Formula & System & Functional & Remark & Result \\
\hline
α-quartz SiO2(0001) with 9.7 geminal silanols per nm² & Al atom (bonded to O and 2 C, and to O of the surface) of intact adsorbed AlMe2(OiPr), coverage 0.70 per nm² & HSE06 ΔSCF on r2SCAN+rVV10 geometries & not checked against measurements & core-level Al 2p3/2 binding-energy shift (relative to Al bonded to O and 2 C in gaseous AlMe2(OiPr)) -0.93 eV \\
clean (110) surface of RuAl & surface Al atom (bonded to 6 Ru and 3 Al, and to N of the adsorbate; 0.1 Å above the adsorbate-free surface's top heavy atom) beside reacted Sn(NMe2)4 (split into C6H18N3Sn (on Al and Ru) and C2H6N (on Al and Ru)), coverage 1.00 × 10¹⁴ cm⁻² & PBEsol ΔSCF on r2SCAN+rVV10 geometries & its lab check passed, but had no case like this; other products may be lower & core-level Al 2p3/2 binding-energy shift (relative to the substrate's own line) 0.43 eV \\
clean (110) surface of NiAl & surface Al atom (bonded to 6 Ni and 3 Al, and to C of the adsorbate; 0.1 Å below the adsorbate-free surface's top heavy atom) beside reacted hexafluorobutadiene (split into 2 × F (on Al) and C4F4 (on Al and Ni)), coverage 1.08 × 10¹⁴ cm⁻² & RPBE ΔSCF on r2SCAN+rVV10 geometries & its lab check passed, but had no case like this; other products may be lower & core-level Al 2p3/2 binding-energy shift (relative to the substrate's own line) 0.25 eV \\
a-Al2O3 with OH coverage of 7.2 nm⁻² & surface Al atom (bonded to 5 O, and to N of the adsorbate; 1.9 Å below the adsorbate-free surface's top heavy atom) beside intact adsorbed HNMe2, coverage 0.90 × 10¹⁴ cm⁻² & r2SCAN ΔSCF on r2SCAN+rVV10 geometries & one small patch, and a learned potential made the glass; the surface is metastable, as it has a lower form & core-level Al 2p3/2 binding-energy shift (relative to the substrate's own line) 0.54 eV; initial-state part of the Al 2p3/2 shift (relative to the substrate's own line) 0.46 eV; final-state (screening) part of the Al 2p3/2 shift (relative to the substrate's own line) 0.08 eV \\
clean (10-10) surface of AlN & Al atom (bonded to 3 C, and to N of the surface) of intact adsorbed AlMe3, coverage 1.08 × 10¹⁴ cm⁻² & HSE06 ΔSCF on r2SCAN+rVV10 geometries & not checked against measurements; at best metastable, as a reacted form is lower & core-level Al 2p3/2 binding-energy shift (relative to Al bonded to 3 C in gaseous AlMe3) -1.57 eV \\